At the r2SCAN meta-GGA level, In₅GeS₄ (I4/m, no. 87) (on the lattice of Sc5GeS4) shows a N(E) within ~0.2 eV of EF of 0.223 states/eV per atom.
According to DFT (PBEsol), CrFeCo4Al2 (R-3m) has a N(E) within ~0.2 eV of EF of 0.599 states/eV per atom, a spin polarisation near the Fermi level of 94.22 % and a largest on-site spin moment of 2.681 μ_B.
According to MS-PBEl, Fe₅RhPt₂ (I4/mmm, no. 139) has a N(E) within ~0.2 eV of EF of 0.938 states/eV per atom, a spin polarisation near the Fermi level of -40.36 % and a largest on-site spin moment of 2.931 μ_B.
At the DFT (PBEsol) level, Hf4ZrBN4 (I4/m) shows a N(E) within ~0.2 eV of EF of 0.249 states/eV per atom.
According to MS0, Al₃O (P6₃22, no. 182) (on the lattice of Sc3O) has a N(E) within ~0.2 eV of EF of 0.330 states/eV per atom.
According to r2SCAN meta-GGA, ScAg₅As (P4/mmm, no. 123) (on the lattice of ScPd5As) has a N(E) within ~0.2 eV of EF of 0.479 states/eV per atom.
According to r2SCAN meta-GGA, Ti (titanium) (Pm3̄n, no. 223) has a N(E) within ~0.2 eV of EF of 1.437 states/eV per atom, a spin polarisation near the Fermi level of -32.16 % and a largest on-site spin moment of 0.764 μ_B.
According to vdW-DF2, YOs₂GeP (I4mm, no. 107) has a N(E) within ~0.2 eV of EF of 0.360 states/eV per atom.
According to HSE06 hybrid DFT, Ba₂Ag₄Sn₃Pb (P4̄m2, no. 115) has a N(E) within ~0.2 eV of EF of 0.370 states/eV per atom.
According to optB86b-vdW, B1 zirconium nitride (+1.5% shear strain between [001] and [110]) has a N(E) within ~0.2 eV of EF of 0.333 states/eV per atom, a ⟨vF⟩ of 10.10 10⁵ m/s, a strain energy per atom of 0.875 meV per atom and a stress in shear of 1.631 GPa.
At the SCAN level, CaNiSi₂ (Cmcm, no. 63) shows a N(E) within ~0.2 eV of EF of 0.386 states/eV per atom.
At the HSEsol+SOC level, Au₇Ni₂ (P3̄1m, no. 162) (-1% uniaxial strain along [1-100]) shows a N(E) within ~0.2 eV of EF of 0.388 states/eV per atom.
At the MS-PBEl level, CaCoSn (P4/nmm) shows a N(E) within ~0.2 eV of EF of 0.682 states/eV per atom, a spin polarisation near the Fermi level of -17.40 % and a largest on-site spin moment of 1.349 μ_B.
According to vdW-DF2, Ir₄Cu₃Al (I4/mmm, no. 139) has a N(E) within ~0.2 eV of EF of 1.460 states/eV per atom.
According to r2SCAN meta-GGA, NiAs-type vanadium monosulfide (P6₃/mmc, no. 194) (at 2.5 GPa) has a N(E) within ~0.2 eV of EF of 0.731 states/eV per atom and a ⟨vF⟩ of 3.677 10⁵ m/s.
At the r2SCAN meta-GGA level, Ir3Rh3Al2 (Pmmm) shows a N(E) within ~0.2 eV of EF of 0.890 states/eV per atom.
At the DFT-LDA level, ZrCoNiCu (Pmmm, no. 47) shows a N(E) within ~0.2 eV of EF of 0.240 states/eV per atom and a ⟨vF⟩ of 3.287 10⁵ m/s.
According to LDA (VWN), Mg₄Pt₂Ag (R3̄m, no. 166) has a N(E) within ~0.2 eV of EF of 0.351 states/eV per atom.
According to AM05, Ta₃Ni (Pm3̄n, no. 223) (remark: doubtful: the average over energy may be far from the value at the Fermi level itself, and can even change the other way) has a N(E) within ~0.2 eV of EF of 0.981 states/eV per atom.
According to OFR2, PdIn5 (P4/mmm) (+1.5% uniaxial strain along [110], other dimensions held) has a N(E) within ~0.2 eV of EF of 0.385 states/eV per atom.
At the r2SCAN meta-GGA level, HfMgTi₂As₂ (I4mm, no. 107) (remark: doubtful: the average over energy may be far from the value at the Fermi level itself, and can even change the other way) shows a N(E) within ~0.2 eV of EF of 0.856 states/eV per atom.
According to r2SCAN meta-GGA, TiAlMo5 (Fmm2) (at 6 GPa) has a N(E) within ~0.2 eV of EF of 0.662 states/eV per atom.
According to HSEsol, Al₅PtNi₂ (I4/mmm, no. 139) has a N(E) within ~0.2 eV of EF of 0.177 states/eV per atom.
At the DFT (PBEsol) level, Mo3Ag (Pm-3n) shows a N(E) within ~0.2 eV of EF of 0.778 states/eV per atom.
According to r2SCAN meta-GGA, Hg₂BeTe₃ (I4/mmm, no. 139) has a N(E) within ~0.2 eV of EF of 0.465 states/eV per atom.
According to vdW-DF3-opt1, IrCu₄Al₅ (P4/mmm, no. 123) has a N(E) within ~0.2 eV of EF of 0.296 states/eV per atom.
According to DFT (PBEsol), LaRuSnSi (P2₁/m, no. 11) has a N(E) within ~0.2 eV of EF of 0.375 states/eV per atom, a G_VRH of 54.47 GPa, a Young's modulus (Voigt–Reuss–Hill average) of 140.2 GPa, an isotropic Poisson ratio (VRH) of 0.287, a longitudinal wave velocity of the polycrystalline aggregate of 4.904 km/s and an isotropic aggregate VS of 2.681 km/s.
According to r2SCAN meta-GGA, Re₃Pt (Pm3̄m, no. 221) has a N(E) within ~0.2 eV of EF of 0.810 states/eV per atom and a ⟨vF⟩ of 5.012 10⁵ m/s.
At the DFT (PBEsol) level, Cr₂Rh₅Pt (I4/mmm, no. 139) shows a N(E) within ~0.2 eV of EF of 0.931 states/eV per atom, a spin polarisation near the Fermi level of 43.30 %, a largest on-site spin moment of 1.882 μ_B, a MAE per atom (> 0 for easy axis) of 0.135 meV per atom and a Ku of 1.629 MJ/m³.
According to DFT (PBEsol), Cu₇Tl (Fm3̄m, no. 225) has a N(E) within ~0.2 eV of EF of 0.246 states/eV per atom.
At the DFT-LDA level, NbTi₂O₆ (P312, no. 149) (remark: doubtful: the cells may be in different spin or electronic states, so their differences needn't come from the stated change) shows a N(E) within ~0.2 eV of EF of 0.647 states/eV per atom.
According to r2SCAN meta-GGA, MoMn₂Al₅ (I4/mmm, no. 139) (-3% uniaxial strain along [100]) has a N(E) within ~0.2 eV of EF of 0.457 states/eV per atom, a spin polarisation near the Fermi level of 18.10 %, a largest on-site spin moment of 2.778 μ_B, a strain energy per atom of 5.581 meV per atom and a uniaxial stress (+ tensile, − compressive) of -4.160 GPa.